Within rev-vdW-DF2, TaF5 on unpassivated, bare Ir(111) (adsorbed as the whole molecule, 0.98 per square nanometre) is found to have a shortest Ta-Ir bond length between adsorbate and surface of 2.79 Å.